First-principles data

According to LDA, the (010) surface of CsHg2GaSe4 (space group I222) (12.4 Å film) (remark: doubtful: it includes the strain energy of another functional's geometry) has a surface energy of 0.23 J m⁻². At the PBEsol+U level, the (11-20) surface plane of VZnInF6 (space group P312) (10.7 Å film) shows a total magnetic moment per atom of 0.22 μB per atom. According to HSE06, the (110) surface plane of SnRuMn2 (space group F-43m) (6.4 Å film) (remark: doubtful: it includes the strain energy of another functional's geometry) has a surface energy of 1.18 J m⁻². According to r2SCAN, a neutral Cr-on-B antisite (site 2 of 3) in CrB2 (space group P63/mmc) (48-atom cell) has an average outward movement of the atoms coordinating the defect site of 0.060 Å and a maximum displacement of a host atom from its unrelaxed position of 0.259 Å.